According to PET-OMAD-S (machine-learned potential), rhombohedral InGa5Al2As8 (indium gallium aluminum arsenide) [R3m, rhombohedral] has an elastic constant C44 of 30.04 GPa, a Poisson's ratio (Hill average) of 0.267, a Vickers hardness (empirical estimate) of 5.181 GPa, a longitudinal speed of sound in a polycrystal of 4.673 km/s, a transverse speed of sound in a polycrystal of 2.635 km/s and an elastic Debye temperature of 304.9 K. According to PET-OMat-S (machine-learned potential), TaCr7 [I4/mmm] has an elastic constant C44 of 81.08 GPa, a Poisson's ratio (Hill average) of 0.301, a longitudinal speed of sound in a polycrystal of 6.134 km/s, a transverse speed of sound in a polycrystal of 3.275 km/s and an elastic Debye temperature of 470.3 K. According to MACE-MPA-0 (machine-learned potential), tetragonal Ta-Ru-Ni-Sn compound Ta2RuNiSn2 [I-42d, tetragonal] has an elastic constant C44 of 49.44 GPa, a Poisson's ratio (Hill average) of 0.361, a longitudinal speed of sound in a polycrystal of 4.819 km/s, a transverse speed of sound in a polycrystal of 2.247 km/s and an elastic Debye temperature of 283.4 K. At the PET-MAD-S 1.6 (machine-learned potential) level, tetragonal GaIn4N5 (gallium indium nitride) [I-4m2, tetragonal] shows an elastic constant C44 of 90.49 GPa, a Poisson's ratio (Hill average) of 0.316, a Vickers hardness (empirical estimate) of 9.280 GPa, a longitudinal speed of sound in a polycrystal of 5.801 km/s, a transverse speed of sound in a polycrystal of 3.011 km/s and an elastic Debye temperature of 409.8 K. According to PET-MAD-S 1.6 (machine-learned potential), trigonal Ti-Ta-Hf-Ru compound TiTaHfRu3 [P3m1, trigonal] has an elastic constant C44 of 90.56 GPa, a Poisson's ratio (Hill average) of 0.280, a longitudinal speed of sound in a polycrystal of 4.720 km/s, a transverse speed of sound in a polycrystal of 2.611 km/s and an elastic Debye temperature of 344.7 K. At the PET-MAD-S 1.6 (machine-learned potential) level, tetragonal Zr-Mo-Pd compound Zr2MoPd [P4/mmm, tetragonal] shows an elastic constant C44 of 39.22 GPa, a Poisson's ratio (Hill average) of 0.353, a longitudinal speed of sound in a polycrystal of 4.488 km/s, a transverse speed of sound in a polycrystal of 2.140 km/s and an elastic Debye temperature of 269.8 K. According to LDA, tetragonal Al2Se5 (aluminum selenide) [I4/m, tetragonal] has an elastic constant C44 of 21.55 GPa, a highest zone-centre vibration of the computed cell of 404.8 cm⁻¹, a Poisson's ratio (Hill average) of 0.170, a longitudinal speed of sound in a polycrystal of 3.733 km/s, a transverse speed of sound in a polycrystal of 2.355 km/s and an elastic Debye temperature of 270.4 K. At the PET-OMat-S (machine-learned potential) level, trigonal Ga5AlPN5 [P3m1, trigonal] shows an elastic constant C44 of 75.46 GPa, a Poisson's ratio (Hill average) of 0.254, a Vickers hardness (empirical estimate) of 12.57 GPa, a longitudinal speed of sound in a polycrystal of 6.993 km/s, a transverse speed of sound in a polycrystal of 4.018 km/s and an elastic Debye temperature of 568.2 K.